## ZnCoZr4 (space group No. 124)
DFT (r2SCAN) results
average volume of zirconium atoms by Bader partitioning: 19.0 Å³
average volume of cobalt atoms by Bader partitioning: 19.0 Å³
average volume of zinc atoms by Bader partitioning: 20.6 Å³